Simulation summary

scheelite lutetium niobate (112) surface (I41/a, tetragonal), terminated by O over 2 O by DFT-r2SCAN => Δz of surface O (positive away from the slab center) -0.07 angstrom
C10H18Cu2N4O10 (01-1) surface (P-1, triclinic), terminated by H over H, half a plane of H and N by r2SCAN+rVV10 => Δz of surface H (positive away from the slab center) -0.79 angstrom
CaSi(BO3)2 (R-3), F on O's site by DFT-HSE06 => (+/-) transition level above the valence band 5.69 eV, (+/-) transition level below the conduction band 2.16 eV
rubidium dodecahydro-closo-dodecaborate (111) surface (Fm-3, cubic), terminated by 3 H over Rb by DFT-r2SCAN => average surface stress (f_xx + f_yy)/2 (positive in tension) 0.1 N/m